At the r²SCAN+rVV10 level, the reaction Te(C2H5)2(g) → TeC2H5* + C2H5* (dissociative adsorption) at the two atoms of one dimer (bare As and bare As) on β phase of the clean GaAs(001)-c(4×4) surface (middle dimer in its block, cell area 1.28 nm²) shows a Te-As distance at the transition state (a bond that the reaction forms) of 2.77 Å, a C-As distance at the transition state (a bond that the reaction forms) of 3.51 Å, a Te-C distance at the transition state (a bond that the reaction breaks) of 3.76 Å and a lower bound on the transition state's imaginary frequency of 50 cm-1.